DFT (r2SCAN) gives Y₂MgSe₄ (Fd3̄m, No. 227) a net spin moment of 0.00 μB/atom.
DFT (r2SCAN) predicts that BaRu₂Ge₂ (Fddd, No. 70) has a product λ⟨ω²⟩ of EPC constant and mean square phonon frequency in r2SCAN, with any SOC correction of 70 meV², a logarithmic average phonon frequency ω_log in r2SCAN, including any spin-orbit correction of 13.6 meV and a thermodynamic critical field μ₀H_c(T = 0 K) of 0 mT.
DFT (r2SCAN) predicts that Ca2Ga3Ge (Pmm2) has an average volume per atom of 22.6 Å3/atom.
DFT (r2SCAN) predicts that YNiIr2Si2 (Imma) has an intermediate-to-maximum principal plasma frequency ratio of 0.92, a flat-surface solar absorptance of 49 %, a daylight transmittance at a film thickness of 10 nm of 28 %, a plasmonic FOM (−Re ε/Im ε) at 633 nm of 0.00, a power reflection coefficient at 633 nm of 53 % and a 633 nm reflectivity contrast between light polarizations of 20 points.